PBEsol on r2SCAN+rVV10 geometries predicts that the perovskite polymorph of BaZrO3 ((111) film at -2% biaxial strain, space group P-1, pseudocubic axes a ≤ b ≤ c) (remark: not checked against measurements; its symmetry isn't settled) has an avg. Ba Born effective charge (BEC, aa component) of 2.73 e, an average Born effective charge of Ba along the b axis of 2.75 e, an average Born effective charge of Ba along the c axis of 2.76 e, an avg. Zr Born effective charge (BEC, aa component) of 6.10 e, an average Born effective charge of Zr along the b axis of 6.11 e and an average Born effective charge of Zr along the c axis of 6.11 e.
PBEsol on r2SCAN+rVV10 geometries gives the perovskite polymorph of BaSnO3 ((110) film at 0% biaxial strain, space group Pm-3m, pseudocubic axes a ≤ b) (remark: not checked against measurements) an avg. Ba Born effective charge (BEC, aa component) of 2.78 e, an average Born effective charge of Ba along the b axis of 2.76 e, an average Born effective charge of Ba along the c axis of 2.78 e, an avg. Sn Born effective charge (BEC, aa component) of 4.44 e, an average Born effective charge of Sn along the b axis of 4.44 e and an average Born effective charge of Sn along the c axis of 4.44 e.
PBEsol on r2SCAN+rVV10 geometries gives perovskite-type SrTiO3 in which barium replaces 3 of the strontium atoms in 4 formula units (lowest arrangement found, (001) film at 0% biaxial strain, space group Pm, pseudocubic axes a ≤ b) (remark: not checked against measurements; for one orientation of the dopants) an avg. Ba Born effective charge (BEC, aa component) of 2.78 e, an average Born effective charge of Ba along the b axis of 2.78 e, an average Born effective charge of Ba along the c axis of 2.78 e, an avg. Sr Born effective charge (BEC, aa component) of 2.60 e, an average Born effective charge of Sr along the b axis of 2.60 e and an average Born effective charge of Sr along the c axis of 2.61 e.
PBEsol on r2SCAN+rVV10 geometries predicts that perovskite-type SrTiO3 in which barium replaces 1 of the strontium atoms in 4 formula units ((001) film at -2% biaxial strain, space group Cmm2, pseudocubic axes a ≤ b) (remark: not checked against measurements; for one orientation of the dopants; its symmetry isn't settled) has an avg. Ba Born effective charge (BEC, aa component) of 2.76 e, an average Born effective charge of Ba along the b axis of 2.76 e, an average Born effective charge of Ba along the c axis of 2.80 e, an avg. Sr Born effective charge (BEC, aa component) of 2.56 e, an average Born effective charge of Sr along the b axis of 2.56 e and an average Born effective charge of Sr along the c axis of 2.63 e.